compound & space group & case & theory & result \\
\hline
T2-Al$_{2}$MgC$_{2}$ & P$\bar{3}$m1, No. 164 & vanadium-on-Mg substitution & r2SCAN with HSE06 band edges & N$_{unpaired}$ (q = +2) 1; N$_{unpaired}$ (q = +1) 2; N$_{unpaired}$ (q = 0) 3 \\
Sr$_{3}$RuC$_{3}$N$_{3}$ (0001) surface & P6$_{3}$/m, No. 176 & terminated by Sr$_{3}$RuC$_{3}$N$_{3}$ over Sr$_{3}$RuC$_{3}$N$_{3}$ & r²SCAN & mean in-plane tensile surface stress 0.5 N/m \\
Bi$_{2}$SrO$_{4}$ (0001) surface & R$\bar{3}$m, No. 166 & terminated by BiO over O & r2SCAN+rVV10 & surface relaxation Δz of the outer Bi atoms (relative to the slab center, outward positive) 0.00 Å; surface relaxation Δz of the outer O atoms (relative to the slab center, outward positive) -0.02 Å \\
CdBa$_{2}$B$_{6}$O$_{12}$ (10$\bar{1}$1) surface & R$\bar{3}$, No. 148 & terminated by O over O, from the bulk band edges & r²SCAN & E$_{vac}$ − E$_{CBM}$ 1.9 eV \\